Q: What does r2SCAN give for the Ba_{Ti}⁰ defect in Ba₂ZrTiO₆ (space group #225) (40-atom cell)?
A: The mean radial shift ⟨Δr⟩ of the defect's first neighbours (negative if inward) is 0.270 Å and the maximum host-atom displacement is 1.661 Å.

Q: What does HISS give for Cr₃Mn₃O₈ (space group #12) (remark: not the ground state)?
A: The calculated largest energy gap near the Fermi level is 3.105 eV, the calculated E_LUMO − E_HOMO is 3.105 eV and the largest on-site spin moment is 4.274 Bohr magnetons.

Task: estimate the r²SCAN+rVV10 result for the Pd_{Ru} defect in RuTlF₆ (space group #148) (1 in 4).
Answer: cell spin magnetic moment 8 Bohr magnetons and largest on-site spin moment 1.771 Bohr magnetons

Q: What does r2SCAN give for the (100) surface of Fe4Pt4Ni (space group I4/mmm) (8.1 Å film) (remark: doubtful: it includes the strain energy of another functional's geometry)?
A: The surface energy σ is 2.22 J m⁻².